{"compound": "GdHBrCl", "space_group": "P-3m1", "method": "r²SCAN+rVV10", "volume [Å³ per atom]": 21.3}
{"compound": "Ba2ZrRuO6", "space_group": "Fm-3m", "system": "dilute Cu solute", "method": "r2SCAN meta-GGA", "remark": "it replaces Zr", "ΔH_soln (at solute saturation) [eV]": -0.41, "solute-induced volume change [Å³ per solute atom]": -0.8, "impurity moment μ_imp [μ_B]": 0.2}
{"compound": "β-gallium sesquioxide", "system": "vacancy-assisted diffusion of substitutional F on O sites, charge state +3", "method": "RPA+ on HSE06's orbitals", "remark": "The guest and the vacancy have formal charges of one sign, so they may repel, and be kept together only by the definition; this method missed its lab check", "activation energy for migration along [0 1 0] [eV]": 1.35}
{"compound": "ordered Mg0.5Cd0.5Te", "space_group": "Pmc21", "system": "Te_Cd, optimal growth conditions for forming the defect", "method": "r²SCAN+rVV10 with HSE06 band edges", "formation energy for E_F in the middle of the band gap [eV]": 1.58}
{"compound": "Ag2In2TeSe3", "space_group": "C2", "system": "Gd on Ag's site", "method": "HSE06 hybrid DFT", "remark": "further charges may be stable; 4f levels left out", "trap level E_t − E_v (2+/1+) [eV]": 0.88, "trap depth E_c − E_t (2+/1+) [eV]": 0.04, "trap level E_t − E_v (1+/0) [eV]": 0.92, "trap depth E_c − E_t (1+/0) [eV]": 0.01}
{"compound": "SnO0.513S1.487", "space_group": "P-3m1", "system": "disordered solid solution", "method": "r²SCAN+rVV10", "volume [Å³ per atom]": 21.6}
{"compound": "NiCoAsO6", "space_group": "P-31c", "method": "r2SCAN meta-GGA", "local magnetic moment on Ni [μ_B]": 1.79, "local magnetic moment on Co [μ_B]": 0.76, "local magnetic moment on O [μ_B]": 0.21}
{"compound": "Ba2CuF6", "space_group": "Cmce", "system": "(110)-oriented surface, F termination above Ba, from the bulk band edges", "method": "HSE06 hybrid DFT", "IP [eV]": 7.23}
{"compound": "zircon-type hafnium(IV) silicate", "system": "As_i, optimal growth conditions for forming the defect", "method": "r²SCAN with HSE06 band edges", "remark": "further charges may be stable", "formation energy E_f of the defect with charge -1 for a Fermi level at the top of the valence band [eV]": 13.07, "formation energy E_f of the defect with charge -2 for a Fermi level at the top of the valence band [eV]": 18.35, "formation energy E_f of the defect with charge -3 for a Fermi level at the top of the valence band [eV]": 23.07}
{"compound": "AgMg2InSe4", "space_group": "I-42m", "system": "V_Se", "method": "DD-RSH-CAM", "remark": "further charges may be stable", "trap level E_t − E_v (2+/0) [eV]": 1.51, "trap depth E_c − E_t (2+/0) [eV]": 1.38}
{"compound": "La2SiO4Se", "space_group": "Pbcm", "system": "neutral Si vacancy, Si-rich", "method": "r2SCAN meta-GGA", "energy of formation with atoms fixed at their unrelaxed positions [eV]": 14.98, "total moment difference (final − initial) [μ_B]": 0.0}
{"compound": "olivine-type cobalt(III) phosphate", "method": "r²SCAN+U", "theoretical energy gap [eV]": 1.62}